Computed values

| Compound | Symmetry | Case | Method | Volume [Å³ per atom] |
|---|---|---|---|---|
| Ir4Co | R-3m | - | GGA-PBEsol | 13.5 |
| Mg5Sc3 | I4/mmm | - | SOGGA11 | 24.6 |
| Cs5LiSbAs | R3m | - | HSE | 44.3 |
| HfSi5N8 | I-4 | +1% biaxial strain in the (001) plane | r²SCAN | 10.5 |